Formula  Space group  Method  Atomic volume [Å³ per atom]
VAu6Ni  P4/mmm  PET-OMat-S (machine-learned potential)  16.7